Simulation summary

[r²SCAN+rVV10] a-Hf0.68Ba0.32O0.672N0.672 (remark: a learned potential made the glass): mass density (ρ) = 8.012 g cm⁻³, Young modulus = 89.5 GPa, mean coordination of the cations = 5.70, average bond length d_avg = 2.367 Å, formation energy E_f = -2.52 eV/atom
[r²SCAN+rVV10] a-Ge34Te20Se46 (remark: a learned potential made the glass): mass density (ρ) = 4.604 g cm⁻³, Young modulus = 18.9 GPa, mean coordination number ⟨r⟩ = 2.67, average bond length d_avg = 2.463 Å, formation energy E_f = -0.123 eV/atom
[r²SCAN+rVV10] amorphous 60ZrO2·40TiO2 (remark: a learned potential made the glass): mass density (ρ) = 4.877 g cm⁻³, Young modulus = 136 GPa, mean coordination of the cations = 6.21, average bond length d_avg = 2.069 Å, formation energy E_f = -3.51 eV/atom
[r²SCAN+rVV10] amorphous 84TiO2·16BaO (remark: a learned potential made the glass): mass density (ρ) = 4.212 g cm⁻³, Young modulus = 95.8 GPa, mean coordination of the cations = 6.10, average bond length d_avg = 2.153 Å, formation energy E_f = -3.34 eV/atom
[r²SCAN+rVV10] amorphous 51.4HfO2·21.5La2O3·17.4Ta2O5·9.7SiO2 (remark: a learned potential made the glass): mass density (ρ) = 7.619 g cm⁻³, Young modulus = 106 GPa, mean coordination of the cations = 6.42, average bond length d_avg = 2.208 Å, formation energy E_f = -3.54 eV/atom
[r2SCAN] Mo77Fe23 metallic glass (remark: a learned potential made the glass): mass density (ρ) = 9.577 g cm⁻³, mean coordination number ⟨r⟩ = 12.9, average bond length d_avg = 2.817 Å, formation energy E_f = 0.329 eV/atom
[r2SCAN] Co75Hf19B6 metallic glass (remark: a learned potential made the glass): mass density (ρ) = 10.53 g cm⁻³, mean coordination number ⟨r⟩ = 12.2, average bond length d_avg = 2.600 Å, formation energy E_f = -0.0591 eV/atom
[r²SCAN+rVV10] amorphous 50GeO2·31TiO2·19SiO2 (remark: a learned potential made the glass): mass density (ρ) = 3.402 g cm⁻³, Young modulus = 59.7 GPa, mean coordination of the cations = 4.30, average bond length d_avg = 1.762 Å, formation energy E_f = -2.42 eV/atom